{"formula": "NiVO4", "sg": "No. 15", "xc": "HSE06", "magnetization M [Bohr magnetons per atom]": 0.17}
{"formula": "Ge7Si5", "sg": "Pm", "case": "neutral Si vacancy (site 4 of 5), 24-atom cell", "xc": "r²SCAN", "mean outward NN displacement Δr around the defect [Å]": -0.006, "largest atomic shift in the host crystal [Å]": 0.350}
{"formula": "CaAl2Si2-type BaMg2As2", "case": "(11-20) facet, thickness t = 11.2 Å", "xc": "r2SCAN+rVV10", "surface energy σ [J m-2]": 0.87}
{"formula": "Rh4Sn3As", "sg": "Pm", "case": "Ni substituting for Rh (next to 1 As, 2 Rh and 5 Sn), 1 in 16", "xc": "HSE06", "N(E) within ~0.4 eV of EF [states/eV per atom]": 0.278}
{"formula": "InGa4P2Sb3", "sg": "No. 160", "xc": "r²SCAN", "volume per atom [A^3/atom]": 26.4}
{"formula": "Sc3Zn4Al2", "sg": "No. 12", "case": "(001) facet, thickness t = 14.5 Å", "xc": "HSE06", "calculated band-gap energy [eV]": 0.00}
{"formula": "PbFCl-type NdSF", "case": "(001) facet, thickness t = 6.8 Å", "xc": "HSE06", "calculated band-gap energy [eV]": 2.69, "experimental value": "bulk NdSF (tetragonal, PbFCl type, P4/nmm): optical gap = 2.6 eV (diffuse reflectance)"}
{"formula": "AgGeSeS2", "sg": "No. 12", "xc": "HSE06+D3(BJ)", "N(E) within ~0.2 eV of EF [states/eV per atom]": 0.518}